- PdIn6Sn2 in C2, (110) surface: r2SCAN+rVV10 surface energy σ 0.62 J/m²
- Sc4SnN3 in #194, (10-11) surface plane: DFT (r2SCAN) surface energy σ 1.56 J/m²
- CaRhAs2 in #63, (111) surface plane: r2SCAN+rVV10 surface energy σ 0.99 J/m²
- YPt4Ag in #216, (211) surface plane: r2SCAN+rVV10 surface energy σ 2.02 J/m²
- β-NaFeO2-type MgSnN2, (010) surface plane: DFT (r2SCAN) surface energy σ 1.76 J/m²
- PbCu2CdTe3S in #8, (001) surface plane: r2SCAN+rVV10 surface energy σ 0.44 J/m²
- HfMoN2 in #187, (21-30) surface plane: DFT (r2SCAN) surface energy σ 2.27 J/m²
- Sr3Pd2P3 in P-62m, (10-11) surface: DFT (r2SCAN) surface energy σ 0.88 J/m²